DFT results

crystal  system  functional  remark  Bader charge on the reacting Ti atom in the transition state [e]  Bader charge on the reacting Hf atom in the transition state [e]  Bader charge on the reacting O atom in the transition state [e]
clean TiN(100) surface  reaction Hf(OtBu)4 → Hf(OtBu)3* + OtBu* (Hf(OtBu)4 = tetrakis(tert-butoxo)hafnium), 1.78 nm² supercell  r2SCAN+rVV10  crowded by its periodic images  1.84  2.37  -1.21